Computed values

orthorhombic TaO(PO<sub>4</sub>) (Pnma, no. 62) was studied in DFT-r2SCAN, where its mass per unit volume equals 4.75 g/cm³, its formation energy ΔE<sub>cp</sub> relative to the most competing phases equals -173 meV/atom and its cohesive energy E<sub>c</sub> equals 6.46 eV/atom. Within DFT-r2SCAN, tetragonal Cs<sub>2</sub>NbOF<sub>5</sub> (I4mm, no. 107) is found to have a computed bandgap energy of 5.04 eV. Within PBEsol, for the best-conducting or the mean polarisation, tetragonal SrPd<sub>2</sub>Si<sub>2</sub> (P4/nmm, no. 129) (wavelength: 633, thickness: 10) (remark: above a zero of ε1 at 3.61 eV that is too damped to count) is found to have a lowest plasmon energy (best-conducting or mean polarization) of 14.70 eV. Mg3Au2 (P4/mbm) was studied in DFT-r2SCAN, where its ΔE<sub>f</sub> equals -0.53 eV/atom.